SOGGA run on lithium barium bismuth phosphide (Li2BaBiP) (I4mm) finished: density of states within about 0.2 eV of the Fermi level = 0.212 states/eV per atom
PBEsol+SOC run on W-Ru-Ag compound WRuAg2 (I-4m2) finished: density of states within about 0.2 eV of the Fermi level = 0.616 states/eV per atom
AM05 run on Mo-W compound Mo4W5 (P-3m1) finished: density of states within about 0.2 eV of the Fermi level = 0.504 states/eV per atom
r²SCAN run on TaFeCoPb (F-43m) finished: density of states within about 0.2 eV of the Fermi level = 0.448 states/eV per atom, mean Fermi velocity = 2.894 10⁵ m/s, spin polarisation near the Fermi level = -14.56 %, largest spin moment on one atom = 1.564 μB
r2SCAN+rVV10 run on TiWSSe3 (P3m1) finished: density of states within about 0.2 eV of the Fermi level = 0.308 states/eV per atom
PBEsol run on RuNi2Ge3 (P4/mmm) finished: density of states within about 0.2 eV of the Fermi level = 0.316 states/eV per atom, shear modulus (Hill average) = 39.74 GPa, Young's modulus (Hill average) = 111.1 GPa, elastic constant C11 = 268.4 GPa, elastic constant C12 = 154.3 GPa, elastic constant C13 = 136.5 GPa
r²SCAN run on Ca-Rh-In compound Ca2Rh3In (R-3m) finished: density of states within about 0.2 eV of the Fermi level = 0.585 states/eV per atom
r2SCAN+rVV10 run on Y-Ta-Ni compound YTa2Ni2 (I4/mmm) finished: density of states within about 0.2 eV of the Fermi level = 1.332 states/eV per atom
HSE06 run on Ir-Ni-Cu compound IrNiCu (I4mm), on the lattice of CoNiCu finished: density of states within about 0.2 eV of the Fermi level = 0.619 states/eV per atom, mean Fermi velocity = 4.241 10⁵ m/s
TM run on BaGe2Sn3 (P6/mmm) finished: density of states within about 0.2 eV of the Fermi level = 0.482 states/eV per atom
r²SCAN run on Zr-Zn compound Zr2Zn (I4/mmm) finished: density of states within about 0.2 eV of the Fermi level = 0.937 states/eV per atom, mean Fermi velocity = 3.335 10⁵ m/s
HISS run on Nb-Co-Cu compound Nb3Co2Cu (P-3m1), -2% uniaxial strain along [11-20] finished: density of states within about 0.2 eV of the Fermi level = 0.486 states/eV per atom, energy relative to the unstrained cell = 4.892 meV/atom, uniaxial stress, positive in tension = -5.534 GPa
OFR2 run on lithium oxide (LiO8) (C2), -1.6% biaxial strain in the (001) plane finished: density of states within about 0.2 eV of the Fermi level = 0.266 states/eV per atom
rSCAN run on Ag-Ga compound Ag3Ga (Pm-3m) finished: density of states within about 0.2 eV of the Fermi level = 0.302 states/eV per atom, mean Fermi velocity = 11.92 10⁵ m/s
PBEsol run on aluminum silicide (Al4Si) (I4/m) finished: density of states within about 0.2 eV of the Fermi level = 0.396 states/eV per atom, Drude plasma energy (mean over directions) = 11.54 eV, Drude plasma energy (in the basal plane) = 11.44 eV, Drude plasma energy (along c) = 11.74 eV, resistivity times mean free path, ρλ (mean over directions) = 5.243 10⁻¹⁶ Ω m², resistivity times mean free path, ρλ (in the basal plane) = 5.294 10⁻¹⁶ Ω m²
HSE06 run on molybdenum platinum germanide (MoPtGe) (P21/m) finished: density of states within about 0.2 eV of the Fermi level = 0.380 states/eV per atom
PBEsol+SOC run on MnNi7 (Fm-3m) finished: density of states within about 0.2 eV of the Fermi level = 1.272 states/eV per atom, largest spin moment on one atom = 3.216 μB, largest orbital moment on one atom, in size = 0.062 μB
optB88-vdW run on silver copper manganese oxide (AgCuMn2O4) (P-6m2) (remark: not the ground state) finished: density of states within about 0.2 eV of the Fermi level = 0.488 states/eV per atom, spin polarisation near the Fermi level = 80.50 %, largest spin moment on one atom = 3.624 μB
WC run on Pd-Ni-Al compound PdNi2Al (P4/mmm), at 2.5 GPa finished: density of states within about 0.2 eV of the Fermi level = 0.879 states/eV per atom, mean Fermi velocity = 2.605 10⁵ m/s, spin polarisation near the Fermi level = -43.85 %, largest spin moment on one atom = 0.301 μB
optB88-vdW run on scandium tungsten carbide (Sc2WC2) (C2/c) finished: density of states within about 0.2 eV of the Fermi level = 0.477 states/eV per atom
PBEsol run on Ga2NAs (P3m1), +1% biaxial strain in the (0001) plane, other dimensions held finished: density of states within about 0.2 eV of the Fermi level = 0.139 states/eV per atom, Drude plasma energy (mean over directions) = 2.528 eV, Drude plasma energy (in the basal plane) = 2.801 eV, Drude plasma energy (along c) = 1.867 eV, resistivity times mean free path, ρλ (mean over directions) = 43.67 10⁻¹⁶ Ω m², resistivity times mean free path, ρλ (in the basal plane) = 35.28 10⁻¹⁶ Ω m²
PBEsol run on ZnSn3 (I4/mmm) (remark: doubtful) finished: density of states within about 0.2 eV of the Fermi level = 0.468 states/eV per atom, mean Fermi velocity = 11.69 10⁵ m/s
LDA run on In2SbTe (P4/mmm) finished: density of states within about 0.2 eV of the Fermi level = 0.321 states/eV per atom, mean Fermi velocity = 10.38 10⁵ m/s
r²SCAN run on iron chromium sulfide (FeCr2S4) (C2/m), -0.8% biaxial strain in the (001) plane finished: density of states within about 0.2 eV of the Fermi level = 0.571 states/eV per atom, energy relative to the unstrained cell = 1.463 meV/atom, mean in-plane stress, positive in tension = -2.258 GPa
r2SCAN+rVV10 run on Zr-Cu-Zn-Al compound Zr2Cu4ZnAl (P-3m1) finished: density of states within about 0.2 eV of the Fermi level = 0.375 states/eV per atom
HSE06 run on Sr-Zn compound SrZn4 (I4/mmm) finished: density of states within about 0.2 eV of the Fermi level = 0.318 states/eV per atom
PBEsol run on Ca-Ni-Zn compound CaNiZn (Imma) finished: density of states within about 0.2 eV of the Fermi level = 0.631 states/eV per atom, shear modulus (Hill average) = 31.04 GPa, Young's modulus (Hill average) = 82.12 GPa, Drude plasma energy (mean over directions) = 4.546 eV, resistivity times mean free path, ρλ (mean over directions) = 11.43 10⁻¹⁶ Ω m², Poisson's ratio (Hill average) = 0.323
r²SCAN run on Hf2Zr2CN3 (P4/mmm) finished: density of states within about 0.2 eV of the Fermi level = 0.269 states/eV per atom
r²SCAN run on Ba-Ca-Al compound Ba2CaAl (P4mm), on the lattice of Sr2CaAl finished: density of states within about 0.2 eV of the Fermi level = 1.171 states/eV per atom, mean Fermi velocity = 2.809 10⁵ m/s, Drude plasma energy (mean over directions) = 2.918 eV, Drude plasma energy (in the basal plane) = 3.314 eV, Drude plasma energy (along c) = 1.893 eV, resistivity times mean free path, ρλ (mean over directions) = 21.76 10⁻¹⁶ Ω m²
HISS+SOC run on Y-Zr-Zn compound YZrZn6 (P-6m2) finished: density of states within about 0.2 eV of the Fermi level = 0.370 states/eV per atom
PBEsol run on In4BiSb2Se (I-42m), +1% biaxial strain in the (100) plane finished: density of states within about 0.2 eV of the Fermi level = 0.263 states/eV per atom, energy relative to the unstrained cell = 0.847 meV/atom, mean in-plane stress, positive in tension = 0.381 GPa
r²SCAN run on Ba-Mg-Cu compound Ba2MgCu (R3m) finished: density of states within about 0.2 eV of the Fermi level = 0.854 states/eV per atom, mean Fermi velocity = 3.748 10⁵ m/s, Drude plasma energy (mean over directions) = 3.179 eV, Drude plasma energy (in the basal plane) = 3.345 eV, Drude plasma energy (along c) = 2.819 eV, resistivity times mean free path, ρλ (mean over directions) = 22.44 10⁻¹⁶ Ω m²